Calculated properties

[BEEF-vdW] TiMo [#139]: density ρ = 7.38 g/cm3, DOS(E_F) = 1.53 per eV per atom
[r2SCAN+rVV10] Cd(NO3)Cl [#62]: density ρ = 3.70 g/cm3, cohesive energy of the solid = 3.43 eV atom⁻¹
[r2SCAN+rVV10] Li2InSb [Fm-3m]: density ρ = 5.03 g/cm3, energy above the lowest-energy combination of other phases = 87 meV per atom, cohesive energy of the solid = 2.60 eV atom⁻¹, DOS(E_F) = 0.02 per eV per atom
[DFT-r2SCAN] LuSiB3O8 [#14]: density ρ = 4.98 g/cm3, energy above the lowest-energy combination of other phases = 27 meV per atom, cohesive energy of the solid = 6.82 eV atom⁻¹